Formula & System & Theory & Remark & Result \\
\hline
OH/fluorinated hexagonal La₂O₃(0001), 15.0 nm⁻² F & coverage 0.83 per nm², intact & r²SCAN+rVV10 & not checked against measurements; one of several forms of this termination; the surface is metastable, as it has a lower form; a bond of the surface opens & adsorption energy, defined as E(adsorbate/surface) − E(surface) − E(free adsorbate) -1.64 eV \\
AlCl3 adsorbed on Al-terminated RuAl(100) precovered with 1.9 chd per nm² & 1.61 nm² cell, chd: 1,3-cyclohexadiene & rev-vdW-DF2 & this method missed its lab check on clean surfaces & energy of adsorption (negative = exothermic) -2.70 eV \\
cyclo[C(CH2CH3)CH2CH2CH2CH] adsorbed on Ir(100) & - & optB88-vdW//rev-vdW-DF2 & the same calculation in rev-vdW-DF2 missed its lab check & energy of adsorption (negative = exothermic) -1.79 eV; formation energy referenced to gas-phase CH₄ and H₂ 4.09 eV \\
Ti(NMe2)4 adsorbed on chlorinated rutile TiO2(110), with 2.6 terminal Cl and 2.6 bridging Cl per nm² & coverage 0.87 per nm², intact & r²SCAN+rVV10 & not checked against measurements; the gap nearly closes, so it's sensitive to the cell and method; depends on the slab's thickness & adsorption energy, defined as E(adsorbate/surface) − E(surface) − E(free adsorbate) -1.20 eV \\
ZrCl₄ on Cl-terminated Ge(111), all top-layer Ge dangling bonds capped by Cl & coverage 0.80 per nm², intact & r²SCAN+rVV10 & not checked against measurements & adsorption energy, defined as E(adsorbate/surface) − E(surface) − E(free adsorbate) -0.33 eV \\
SiCl3OC(CH3)(CHC(CH3)(O)) adsorbed on Sc/Si-terminated ScSi(010) (axes c < a < b) & - & optB88-vdW//rev-vdW-DF2 & the same calculation in rev-vdW-DF2 missed its lab check; a lower, chelated state may have been missed & energy of adsorption (negative = exothermic) -3.62 eV; formation energy w.r.t. CH₄(g), H₂O(g), SiH₄(g), HCl(g) and H₂(g) -1.34 eV \\
Ta(NtBu)(NEt2)3 adsorbed on bare TiN(111), ending in Ti & coverage 0.68 per nm², intact & r²SCAN+rVV10 & this method missed its lab check; the slab's magnetism is unchecked; the slab's magnetism is probably much exaggerated; at best metastable, as a reacted form is lower in r2SCAN+rVV10 & adsorption energy, defined as E(adsorbate/surface) − E(surface) − E(free adsorbate) -3.23 eV \\
Al(CH3CH(CH2)CH3)2Cl adsorbed on Al/Cu-terminated η2-CuAl(001) (axes b < c < a) & - & rev-vdW-DF2 & this method missed its lab check & energy of adsorption (negative = exothermic) -1.96 eV; formation energy relative to Al(s), CH₄(g), HCl(g) and H₂(g) 2.05 eV \\
Ti(NMe2)4 adsorbed on clean Ta(110) & coverage 0.81 per nm², intact & r²SCAN+rVV10 & this method missed its lab check & adsorption energy, defined as E(adsorbate/surface) − E(surface) − E(free adsorbate) -3.43 eV \\
CH3CH2OH adsorbed on Rh(111) precovered with 9.9 F per nm² & 1.01 nm² cell & r²SCAN+rVV10//rev-vdW-DF2 & the same calculation in rev-vdW-DF2 missed its lab check on clean surfaces; the slab's lower magnetic state isn't used & energy of adsorption (negative = exothermic) -1.82 eV; change in adsorption energy relative to the clean surface (positive = weaker binding) -0.87 eV \\
adsorbed CH₃CH₂I on Ru(0001) with preadsorbed Cl at 5.9 atoms/nm² & 1.02 nm² cell & r²SCAN+rVV10//rev-vdW-DF2 & the same calculation in rev-vdW-DF2 missed its lab check on clean surfaces & energy of adsorption (negative = exothermic) -1.30 eV; change in adsorption energy relative to the clean surface (positive = weaker binding) 0.34 eV \\
MoBr₄ adsorbed on the silicon-terminated (112) face of tetragonal MoSi₂ already covered with 8.1 chlorine atoms per square nanometer & 1.24 nm² cell & r²SCAN+rVV10//rev-vdW-DF2 & the same calculation in rev-vdW-DF2 missed its lab check on clean surfaces; the surface itself rearranges; the layer has a lower arrangement that the search missed; may include a further rebuilding of the surface & energy of adsorption (negative = exothermic) -0.45 eV \\
GaMe3 adsorbed on amorphous Si3N4 with 4.3 F and 4.3 NH per nm² & coverage 0.86 per nm², intact & r²SCAN+rVV10 & not checked against measurements; one small patch, and a learned potential made the glass; the surface is metastable, as it has a lower form & adsorption energy, defined as E(adsorbate/surface) − E(surface) − E(free adsorbate) -0.78 eV \\
WF₆ on the fluorinated rutile GeO₂(110) surface carrying 5.6 terminal and 5.6 bridging F atoms per nm² & coverage 0.93 per nm², intact & r²SCAN+rVV10 & not checked against measurements; depends on the slab's thickness & adsorption energy, defined as E(adsorbate/surface) − E(surface) − E(free adsorbate) -0.35 eV \\
CoCp2 adsorbed on bare MgO(100) & coverage 0.71 per nm², intact & rev-vdW-DF2//r²SCAN+rVV10 & not checked against measurements & adsorption energy, defined as E(adsorbate/surface) − E(surface) − E(free adsorbate) -0.43 eV \\
adsorbed Al(C₂H₅)Cl₂ on Al-terminated NiAl(100) & - & r²SCAN+rVV10//rev-vdW-DF2 & the same calculation in rev-vdW-DF2 missed its lab check & energy of adsorption (negative = exothermic) -2.79 eV; formation energy relative to Al(s), CH₄(g), HCl(g) and H₂(g) -3.45 eV \\
CF4 adsorbed on amorphous HfO2 with 6.7 F per nm² & coverage 0.84 per nm², intact & r²SCAN+rVV10 & not checked against measurements; one small patch, and a learned potential made the glass; the surface is metastable, as it has a lower form & adsorption energy, defined as E(adsorbate/surface) − E(surface) − E(free adsorbate) -0.47 eV \\
Al(CH3)3 adsorbed on Al-terminated Al3Ti(110) precovered with 15.0 F per nm² & 1.4 nm² cell & rev-vdW-DF2 & this method missed its lab check on clean surfaces; the surface itself rearranges; the layer has a lower arrangement that the search missed; may include a further rebuilding of the surface & energy of adsorption (negative = exothermic) -0.74 eV \\
O₃ on 4H-SiC(0001̄) terminated by one H atom per surface C atom & coverage 1.02 per nm², intact & RPBE-D3//r²SCAN+rVV10 & not checked against measurements; the gap nearly closes, so it's sensitive to the cell and method & adsorption energy, defined as E(adsorbate/surface) − E(surface) − E(free adsorbate) -0.57 eV \\
Zr(NMe2)4 adsorbed on bare wurtzite ZnO(10-10) & coverage 0.54 per nm², intact & r²SCAN+rVV10 & not checked against measurements & adsorption energy, defined as E(adsorbate/surface) − E(surface) − E(free adsorbate) -4.18 eV \\
Ga(CH3)3* on clean TiC(100) & coverage 0.82 per nm², intact & vdW-DF2 & the same calculation in r2SCAN+rVV10 missed its lab check; at best metastable, as a reacted form is lower in r2SCAN+rVV10 & adsorption energy, defined as E(adsorbate/surface) − E(surface) − E(free adsorbate) -0.76 eV \\
GeH₄ adsorbed on single-layer WS₂ without a substrate & coverage 0.72 per nm², intact & RPBE-D3//r²SCAN+rVV10 & not checked against measurements & adsorption energy, defined as E(adsorbate/surface) − E(surface) − E(free adsorbate) -0.23 eV \\
dimethylamine, (CH3)2NH, on the bare Nb (110) face & coverage 0.81 per nm², intact & rev-vdW-DF2 & the same calculation in r2SCAN+rVV10 missed its lab check & adsorption energy, defined as E(adsorbate/surface) − E(surface) − E(free adsorbate) -1.14 eV \\
α-cristobalite SiO₂(101) with 4.9 F per nm² and adsorbed SiH₃(NiPr₂) & coverage 0.61 per nm², intact & ωB97M-V//r²SCAN+rVV10 & not checked against measurements & adsorption energy, defined as E(adsorbate/surface) − E(surface) − E(free adsorbate) -0.51 eV \\
SiHCl3 adsorbed on Si-terminated Mo3Si(110) precovered with 3.0 CO per nm² & 1.35 nm² cell & rev-vdW-DF2 & this method missed its lab check on clean surfaces & energy of adsorption (negative = exothermic) -0.56 eV; change in adsorption energy relative to the clean surface (positive = weaker binding) -0.07 eV \\
HBr adsorbed on AlN(101̄0) whose surface Al and N atoms each bind a single F and a single H, respectively & coverage 1.08 per nm², intact & rev-vdW-DF2//r²SCAN+rVV10 & not checked against measurements & adsorption energy, defined as E(adsorbate/surface) − E(surface) − E(free adsorbate) -0.36 eV \\
F-precovered (13.2 atoms/nm²), Si-terminated C54-TiSi₂(111) with adsorbed Si₂Cl₆ & 1.36 nm² cell & optB88-vdW//rev-vdW-DF2 & the same calculation in rev-vdW-DF2 missed its lab check on clean surfaces; the surface itself rearranges; the layer rearranges into a lower form than its reference; the layer has a lower arrangement that the search missed; the search may have missed a lower arrangement of the layer; may include a further rebuilding of the surface; the layer is metastable & energy of adsorption (negative = exothermic) -0.65 eV; change in adsorption energy relative to the clean surface (positive = weaker binding) -0.01 eV \\
H₂ adsorbed on the clean Al(111) surface & coverage 0.91 per nm², intact & r²SCAN+rVV10 & this method missed its lab check & adsorption energy, defined as E(adsorbate/surface) − E(surface) − E(free adsorbate) -0.03 eV \\
single I atom bound to the Si-terminated tetragonal WSi₂(112) slab already carrying 14.5 F adatoms per nm² & 1.24 nm² cell & optB88-vdW//rev-vdW-DF2 & the same calculation in rev-vdW-DF2 missed its lab check on clean surfaces; the surface itself rearranges; the layer rearranges into a higher form than its reference, and a lower one may exist; an adsorbed state may be short-lived; the layer has a lower arrangement that the search missed; may include a further rebuilding of the surface & energy of adsorption (negative = exothermic) -1.85 eV; change in adsorption energy relative to the clean surface (positive = weaker binding) 0.91 eV \\
AlH(CH3)2 adsorbed on Al-terminated γ-TiAl(110) precovered with 8.8 Cl per nm² & 1.37 nm² cell & optB88-vdW//rev-vdW-DF2 & the same calculation in rev-vdW-DF2 missed its lab check on clean surfaces; the surface itself rearranges; the layer rearranges into a lower form than its reference; it may split as it lands; the layer has a lower arrangement that the search missed; the search may have missed a lower arrangement of the layer; may include a further rebuilding of the surface; the layer is metastable & energy of adsorption (negative = exothermic) -1.59 eV \\
HfCp(NMe2)3 adsorbed on hydroxylated bixbyite In2O3(111), with 3.4 bridging OH per nm² & coverage 0.56 per nm², intact & HSE06-D3//r²SCAN+rVV10 & not checked against measurements; a bond of the surface opens & adsorption energy, defined as E(adsorbate/surface) − E(surface) − E(free adsorbate) -1.65 eV \\
Ga(CH3)3* on clean InAs(110) & coverage 0.64 per nm², intact & rev-vdW-DF2//r²SCAN+rVV10 & the same calculation in r2SCAN+rVV10 missed its lab check & adsorption energy, defined as E(adsorbate/surface) − E(surface) − E(free adsorbate) -0.82 eV \\